DFT results

crystal & case & method & remark & result \\
\hline
Si(100)-(2×1), with one OH and one H on each dimer, and every OH on the same side of the row & surface Si atom (bonded to H and 2 Si, and to C of the adsorbate; 1.4 Å below the adsorbate-free surface's top heavy atom) beside reacted hexafluoroacetylacetone (enol) (inserted into a surface Si-Si bond), coverage 0.85 per nm² & HSE06 ΔSCF on r²SCAN+rVV10 geometries & its lab check passed, but had no case like this; other products may be lower & Si 2p3/2 BE (vs. E_vac of the adsorbate-free surface, one-point calibration to experiment) 104.39 eV; E_B(Si 2p3/2) − E_B(substrate Si 2p3/2) 0.71 eV \\
dried amorphous SiO2, with strained, exposed Si and 1.4 free OH per nm² & surface Si atom (bonded to 4 O; 1.1 Å below the surface's top heavy atom; one of 8 alike) & HSE06 ΔSCF on r²SCAN+rVV10 geometries & its lab check passed, but had no case like this; one small patch, and a learned potential made the glass; the surface is metastable, as it has a lower form & vacuum-referenced Si 2p3/2 core-level binding energy calibrated against one experimental peak 109.41 eV; E_B(Si 2p3/2) − E_B(substrate Si 2p3/2) 0.56 eV \\